Calculated properties

Task: estimate the r2SCAN+rVV10 with HSE06 band edges result for the Bi2MoO6(100)/hexagonal GaN(11-20) heterointerface.
Answer: VBM of Bi2MoO6 relative to GaN -0.787 eV and CBM of Bi2MoO6 relative to GaN -0.941 eV

Q: What does r2SCAN+rVV10 give for an YH2(110)/Sb2S3(101) junction (remark: this method failed a lab check: work of separation)?
A: The ideal work of separation (W_sep) is 1.92 J m⁻².